First-principles data

[DFT-PBEsol] Zn2SnS4 in I-4 (remark: without LO-TO splitting): top optical phonon = 353 cm-1
[DFT-PBEsol] B3As2Sb in P3m1, (10-10) biaxial strain, ε = -2.25% (remark: without LO-TO splitting): top optical phonon = 732 cm-1
[LDA+U] Mg2CdZnTe4 in P-4m2, (110) biaxial strain, ε = +1% (remark: without LO-TO splitting): top optical phonon = 293 cm-1
[DFT-HSE06] KCd2BO3BrCl in R3 (remark: without LO-TO splitting): top optical phonon = 1264 cm-1
[MACE-MPA-0 (machine-learned potential)] Pd2Ga3 in P-3m1, on the lattice of Pd2Al3 (remark: without LO-TO splitting): top optical phonon = 223 cm-1
[DFT-HSE06] CdAlSiN3 in P21 (remark: without LO-TO splitting): top optical phonon = 917 cm-1
[PET-OMAD-S (machine-learned potential)] CaRhSiN in P4/nmm (remark: without LO-TO splitting): top optical phonon = 977 cm-1
[DFT-r2SCAN] MoPdNi2Ge2 in P4mm, uniaxial strain ∥ [001]: -1% (remark: without LO-TO splitting): top optical phonon = 284 cm-1